DFT results

When adsorbed PCl3 on TMS-capped α-cristobalite SiO2(101), 2.4 O-TMS/nm² and 2.4 OH/nm² (undissociated, 0.61 molecules/nm²) is calculated with r²SCAN+rVV10 (remark: not checked against measurements; distant slab atoms move, so it may depend on the cell's size; one of several forms of this termination), the adsorption energy (negative if bound) is -0.40 eV.